Zn2AuPt2 [P4/mbm] by r²SCAN -> colour parameter L* 82, CIELAB a* (+ red, − green) 0.00, CIELAB b* (+ yellow, − blue) 5, C* value in CIELAB color space 5
Ag6Sc5Ca [Immm] by r²SCAN -> electronic DOS at the Fermi energy 0.73 per eV per atom